DFT results

Within phonons alone in r2SCAN, at 300 K, Ca3ScPd4 (Pmmm) (spin-orbit: if heavy) is found to have a phonon contribution to the electrical resistivity at 300 K at the r2SCAN level, with any spin-orbit coupling (SOC) correction included of 10.15 μΩ cm and an electron mean free path λ at 300 K (r2SCAN, with any SOC correction) of 19.3 nm.
Ti₃Hf₂C₄ (C2/m) (spin-orbit: if heavy) was studied in the Boltzmann equation for a metal (on r2SCAN's electron-phonon coupling, with PBEsol's spin-orbit correction), where its phonon contribution to the electrical resistivity at 300 K at the r2SCAN level, with any spin-orbit coupling (SOC) correction included equals 22.84 μΩ cm, its r2SCAN electron-phonon resistivity at 300 K in the lowest-resistivity direction, including any SOC correction equals 16.36 μΩ cm, its ρ_max/ρ_min over directions (r2SCAN, SOC-corrected where applicable) equals 2.55, its electron mean free path λ at 300 K (r2SCAN, with any SOC correction) equals 8.6 nm, its electron momentum relaxation time at 300 K (Drude model) equals 18.39 fs and its line resistivity at 8 nm linewidth and 300 K (square cross-section, r2SCAN with any spin-orbit coupling correction) equals 29.8 μΩ cm.
Ti₃GeO (Cmcm) (spin-orbit: if heavy) was studied in phonons alone in r2SCAN, at 300 K, where its phonon contribution to the electrical resistivity at 300 K at the r2SCAN level, with any spin-orbit coupling (SOC) correction included equals 47.57 μΩ cm and its electron mean free path λ at 300 K (r2SCAN, with any SOC correction) equals 4.7 nm.
GaRhTa (Pnma) (spin-orbit: if heavy) was studied in the Boltzmann equation for a metal (on r2SCAN's electron-phonon coupling, with PBEsol's spin-orbit correction), where its phonon contribution to the electrical resistivity at 300 K at the r2SCAN level, with any spin-orbit coupling (SOC) correction included equals 108.17 μΩ cm, its phonon-limited electrical resistivity at 300 K in the lowest-resistivity direction equals 100.77 μΩ cm, its maximum-to-minimum directional resistivity ratio equals 1.12, its electron mean free path λ at 300 K (r2SCAN, with any SOC correction) equals 1.8 nm, its Drude relaxation time at 300 K (r2SCAN, with any spin-orbit correction) equals 5.3 fs and its line resistivity at 8 nm linewidth and 300 K (square cross-section, r2SCAN with any spin-orbit coupling correction) equals 117.2 μΩ cm.
Within the Boltzmann equation for a metal (on r2SCAN's electron-phonon coupling, with PBEsol's spin-orbit correction), Pb₂Pd₃P (P4₁32) (spin-orbit: if heavy) is found to have a phonon contribution to the electrical resistivity at 300 K at the r2SCAN level, with any spin-orbit coupling (SOC) correction included of 148.49 μΩ cm, a r2SCAN electron-phonon resistivity at 300 K in the lowest-resistivity direction, including any SOC correction of 148.49 μΩ cm, a ρ_max/ρ_min over directions (r2SCAN, SOC-corrected where applicable) of 1.00, an electron mean free path λ at 300 K (r2SCAN, with any SOC correction) of 2.5 nm, a Drude relaxation time at 300 K (r2SCAN, with any spin-orbit correction) of 6.8 fs and a line resistivity at 8 nm linewidth and 300 K (square cross-section, r2SCAN with any spin-orbit coupling correction) of 185.6 μΩ cm.
Within phonons alone in r2SCAN, at 300 K, Rh₅Nb₂ (Cmmm) (spin-orbit: if heavy) is found to have a phonon contribution to the electrical resistivity at 300 K at the r2SCAN level, with any spin-orbit coupling (SOC) correction included of 20.46 μΩ cm and an electron mean free path λ at 300 K (r2SCAN, with any SOC correction) of 8.1 nm.
Na5Ca2 (R-3m) (spin-orbit: if heavy) was studied in phonons alone in r2SCAN, at 300 K, where its phonon contribution to the electrical resistivity at 300 K at the r2SCAN level, with any spin-orbit coupling (SOC) correction included equals 6.38 μΩ cm and its electron mean free path λ at 300 K (r2SCAN, with any SOC correction) equals 27.4 nm.
Ga₃ZnLa (I4mm) (spin-orbit: if heavy) was studied in phonons alone in r2SCAN, at 300 K, where its phonon contribution to the electrical resistivity at 300 K at the r2SCAN level, with any spin-orbit coupling (SOC) correction included equals 23.48 μΩ cm and its electron mean free path λ at 300 K (r2SCAN, with any SOC correction) equals 10.8 nm.
Al₃IrSc₃Ge₂ (P6̄2m) (spin-orbit: if heavy) was studied in the Boltzmann equation for a metal (on r2SCAN's electron-phonon coupling, with PBEsol's spin-orbit correction), where its phonon contribution to the electrical resistivity at 300 K at the r2SCAN level, with any spin-orbit coupling (SOC) correction included equals 43.39 μΩ cm, its phonon-limited electrical resistivity at 300 K in the lowest-resistivity direction equals 39.76 μΩ cm, its maximum-to-minimum directional resistivity ratio equals 1.14, its electron mean free path λ at 300 K (r2SCAN, with any SOC correction) equals 8.1 nm, its Drude relaxation time at 300 K (r2SCAN, with any spin-orbit correction) equals 14.8 fs and its line resistivity at 8 nm linewidth and 300 K (square cross-section, r2SCAN with any spin-orbit coupling correction) equals 55.1 μΩ cm.
Within phonons alone in r2SCAN, at 300 K, BaCd (Pm-3m) (spin-orbit: if heavy) is found to have a phonon contribution to the electrical resistivity at 300 K at the r2SCAN level, with any spin-orbit coupling (SOC) correction included of 26.56 μΩ cm and an electron mean free path λ at 300 K (r2SCAN, with any SOC correction) of 6.3 nm.
Sr3Zn4 (Immm) (spin-orbit: if heavy) was studied in phonons alone in r2SCAN, at 300 K, where its phonon contribution to the electrical resistivity at 300 K at the r2SCAN level, with any spin-orbit coupling (SOC) correction included equals 42.80 μΩ cm and its electron mean free path λ at 300 K (r2SCAN, with any SOC correction) equals 4.3 nm.
Na3Rh4Ga4 (I-43m) (spin-orbit: if heavy) was studied in phonons alone in r2SCAN, at 300 K, where its phonon contribution to the electrical resistivity at 300 K at the r2SCAN level, with any spin-orbit coupling (SOC) correction included equals 73.54 μΩ cm and its electron mean free path λ at 300 K (r2SCAN, with any SOC correction) equals 3.7 nm.
Within phonons alone in r2SCAN, at 300 K, Zr₃ON (C2/m) (spin-orbit: if heavy) is found to have a phonon contribution to the electrical resistivity at 300 K at the r2SCAN level, with any spin-orbit coupling (SOC) correction included of 63.90 μΩ cm and an electron mean free path λ at 300 K (r2SCAN, with any SOC correction) of 3.1 nm.
Within phonons alone in r2SCAN, at 300 K, InCu₈ (P3̄1m) (spin-orbit: if heavy) is found to have a phonon contribution to the electrical resistivity at 300 K at the r2SCAN level, with any spin-orbit coupling (SOC) correction included of 3.69 μΩ cm and an electron mean free path λ at 300 K (r2SCAN, with any SOC correction) of 22.2 nm.
ZrSc₃O (R3m) (spin-orbit: if heavy) was studied in phonons alone in r2SCAN, at 300 K, where its phonon contribution to the electrical resistivity at 300 K at the r2SCAN level, with any spin-orbit coupling (SOC) correction included equals 129.17 μΩ cm and its electron mean free path λ at 300 K (r2SCAN, with any SOC correction) equals 2.1 nm.
Within the Boltzmann equation for a metal (on r2SCAN's electron-phonon coupling, with PBEsol's spin-orbit correction), SnPdSe₂ (R3̄m) (spin-orbit: if heavy) is found to have a phonon contribution to the electrical resistivity at 300 K at the r2SCAN level, with any spin-orbit coupling (SOC) correction included of 39.67 μΩ cm, a phonon-limited electrical resistivity at 300 K in the lowest-resistivity direction of 38.04 μΩ cm, a maximum-to-minimum directional resistivity ratio of 1.07, an electron mean free path λ at 300 K (r2SCAN, with any SOC correction) of 2.8 nm, a Drude relaxation time at 300 K (r2SCAN, with any spin-orbit correction) of 3.3 fs and a line resistivity at 8 nm linewidth and 300 K (square cross-section, r2SCAN with any spin-orbit coupling correction) of 50.9 μΩ cm.
Within phonons alone in r2SCAN, at 300 K, Pd₄YLa (F4̄3m) (spin-orbit: if heavy) is found to have a phonon contribution to the electrical resistivity at 300 K at the r2SCAN level, with any spin-orbit coupling (SOC) correction included of 59.14 μΩ cm and an electron mean free path λ at 300 K (r2SCAN, with any SOC correction) of 5.6 nm.
Within the Boltzmann equation for a metal (on r2SCAN's electron-phonon coupling, with PBEsol's spin-orbit correction), Re₃Ta₅ (Im3̄m) (spin-orbit: if heavy) is found to have a phonon contribution to the electrical resistivity at 300 K at the r2SCAN level, with any spin-orbit coupling (SOC) correction included of 7.43 μΩ cm, a r2SCAN electron-phonon resistivity at 300 K in the lowest-resistivity direction, including any SOC correction of 7.43 μΩ cm, a ρ_max/ρ_min over directions (r2SCAN, SOC-corrected where applicable) of 1.00, an electron mean free path λ at 300 K (r2SCAN, with any SOC correction) of 20.7 nm, an electron momentum relaxation time at 300 K (Drude model) of 24.0 fs and a line resistivity at 8 nm linewidth and 300 K (square cross-section, r2SCAN with any spin-orbit coupling correction) of 27.4 μΩ cm.
AgPtPd₂ (R3̄m) (spin-orbit: if heavy) was studied in the Boltzmann equation for a metal (on r2SCAN's electron-phonon coupling, with PBEsol's spin-orbit correction), where its phonon contribution to the electrical resistivity at 300 K at the r2SCAN level, with any spin-orbit coupling (SOC) correction included equals 13.50 μΩ cm, its phonon-limited electrical resistivity at 300 K in the lowest-resistivity direction equals 12.27 μΩ cm, its maximum-to-minimum directional resistivity ratio equals 1.37, its electron mean free path λ at 300 K (r2SCAN, with any SOC correction) equals 7.7 nm, its Drude relaxation time at 300 K (r2SCAN, with any spin-orbit correction) equals 11.1 fs and its line resistivity at 8 nm linewidth and 300 K (square cross-section, r2SCAN with any spin-orbit coupling correction) equals 18.8 μΩ cm.
Pd₄Li₃ (I4/mmm) (spin-orbit: if heavy) was studied in phonons alone in r2SCAN, at 300 K, where its phonon contribution to the electrical resistivity at 300 K at the r2SCAN level, with any spin-orbit coupling (SOC) correction included equals 5.31 μΩ cm and its electron mean free path λ at 300 K (r2SCAN, with any SOC correction) equals 26.0 nm.
Within phonons alone in r2SCAN, at 300 K, Ca₂As (R3̄m) (spin-orbit: if heavy) is found to have a phonon contribution to the electrical resistivity at 300 K at the r2SCAN level, with any spin-orbit coupling (SOC) correction included of 132.50 μΩ cm and an electron mean free path λ at 300 K (r2SCAN, with any SOC correction) of 3.0 nm.
Sc₄BiTe₃ (R3m) (spin-orbit: if heavy) was studied in the Boltzmann equation for a metal (on r2SCAN's electron-phonon coupling, with PBEsol's spin-orbit correction), where its phonon contribution to the electrical resistivity at 300 K at the r2SCAN level, with any spin-orbit coupling (SOC) correction included equals 58.47 μΩ cm, its phonon-limited electrical resistivity at 300 K in the lowest-resistivity direction equals 54.21 μΩ cm, its maximum-to-minimum directional resistivity ratio equals 1.28, its electron mean free path λ at 300 K (r2SCAN, with any SOC correction) equals 4.8 nm, its Drude relaxation time at 300 K (r2SCAN, with any spin-orbit correction) equals 11.4 fs and its line resistivity at 8 nm linewidth and 300 K (square cross-section, r2SCAN with any spin-orbit coupling correction) equals 79.1 μΩ cm.
GaTa₃Si (Pmc2₁) (spin-orbit: if heavy) was studied in the Boltzmann equation for a metal (on r2SCAN's electron-phonon coupling, with PBEsol's spin-orbit correction), where its phonon contribution to the electrical resistivity at 300 K at the r2SCAN level, with any spin-orbit coupling (SOC) correction included equals 40.64 μΩ cm, its phonon-limited electrical resistivity at 300 K in the lowest-resistivity direction equals 36.52 μΩ cm, its maximum-to-minimum directional resistivity ratio equals 1.22, its electron mean free path λ at 300 K (r2SCAN, with any SOC correction) equals 9.6 nm, its Drude relaxation time at 300 K (r2SCAN, with any spin-orbit correction) equals 20.0 fs and its line resistivity at 8 nm linewidth and 300 K (square cross-section, r2SCAN with any spin-orbit coupling correction) equals 73.2 μΩ cm.
RuTa₄ (R3̄m) (spin-orbit: if heavy) was studied in the Boltzmann equation for a metal (on r2SCAN's electron-phonon coupling, with PBEsol's spin-orbit correction), where its phonon contribution to the electrical resistivity at 300 K at the r2SCAN level, with any spin-orbit coupling (SOC) correction included equals 12.91 μΩ cm, its r2SCAN electron-phonon resistivity at 300 K in the lowest-resistivity direction, including any SOC correction equals 11.67 μΩ cm, its ρ_max/ρ_min over directions (r2SCAN, SOC-corrected where applicable) equals 1.41, its electron mean free path λ at 300 K (r2SCAN, with any SOC correction) equals 10.7 nm, its electron momentum relaxation time at 300 K (Drude model) equals 14.87 fs and its line resistivity at 8 nm linewidth and 300 K (square cross-section, r2SCAN with any spin-orbit coupling correction) equals 25.0 μΩ cm.
Within phonons alone in r2SCAN, at 300 K, Pd2Cu5Ga (P4/mmm) (spin-orbit: if heavy) is found to have a phonon contribution to the electrical resistivity at 300 K at the r2SCAN level, with any spin-orbit coupling (SOC) correction included of 6.71 μΩ cm and an electron mean free path λ at 300 K (r2SCAN, with any SOC correction) of 24.0 nm.
InTcZr₂ (Fm3̄m) (spin-orbit: if heavy) was studied in phonons alone in r2SCAN, at 300 K, where its phonon contribution to the electrical resistivity at 300 K at the r2SCAN level, with any spin-orbit coupling (SOC) correction included equals 71.90 μΩ cm and its electron mean free path λ at 300 K (r2SCAN, with any SOC correction) equals 3.6 nm.
Within phonons alone in r2SCAN, at 300 K, Nb₅Ti₂ (C2/m) (spin-orbit: if heavy) is found to have a phonon contribution to the electrical resistivity at 300 K at the r2SCAN level, with any spin-orbit coupling (SOC) correction included of 63.69 μΩ cm and an electron mean free path λ at 300 K (r2SCAN, with any SOC correction) of 1.2 nm.
Within phonons alone in r2SCAN, at 300 K, Y2InSi2 (P4/mbm) (spin-orbit: if heavy) is found to have a phonon contribution to the electrical resistivity at 300 K at the r2SCAN level, with any spin-orbit coupling (SOC) correction included of 30.98 μΩ cm and an electron mean free path λ at 300 K (r2SCAN, with any SOC correction) of 7.6 nm.
Within phonons alone in r2SCAN, at 300 K, Pd₄Sc₃Ge₄ (Immm) (spin-orbit: if heavy) is found to have a phonon contribution to the electrical resistivity at 300 K at the r2SCAN level, with any spin-orbit coupling (SOC) correction included of 66.33 μΩ cm and an electron mean free path λ at 300 K (r2SCAN, with any SOC correction) of 3.9 nm.
InNbHfC (P6̄m2) (spin-orbit: if heavy) was studied in the Boltzmann equation for a metal (on r2SCAN's electron-phonon coupling, with PBEsol's spin-orbit correction), where its phonon contribution to the electrical resistivity at 300 K at the r2SCAN level, with any spin-orbit coupling (SOC) correction included equals 35.83 μΩ cm, its phonon-limited electrical resistivity at 300 K in the lowest-resistivity direction equals 29.86 μΩ cm, its maximum-to-minimum directional resistivity ratio equals 2.00, its electron mean free path λ at 300 K (r2SCAN, with any SOC correction) equals 7.8 nm, its Drude relaxation time at 300 K (r2SCAN, with any spin-orbit correction) equals 14.2 fs and its line resistivity at 8 nm linewidth and 300 K (square cross-section, r2SCAN with any spin-orbit coupling correction) equals 51.4 μΩ cm.
Sc2InS (P63/mmc) (spin-orbit: if heavy) was studied in phonons alone in r2SCAN, at 300 K, where its phonon contribution to the electrical resistivity at 300 K at the r2SCAN level, with any spin-orbit coupling (SOC) correction included equals 36.53 μΩ cm and its electron mean free path λ at 300 K (r2SCAN, with any SOC correction) equals 5.5 nm.